Computed values

At the RPA@PBEsol level, CoNi5In2 (space group I4/mmm, No. 139) (remark: doubtful: it includes the strain energy of another functional's geometry) shows a mixing enthalpy with respect to Pm-3m Ni3In and Pm-3m Co3In of -7.114 meV per atom.
According to SevenNet-0 (machine-learned potential), Co3Ni3In2 (space group Fmmm) (remark: doubtful: the cell and its end members may not have kept one structure) has a mixing enthalpy with respect to Pm-3m Ni3In and Pm-3m Co3In of 16.71 meV per atom.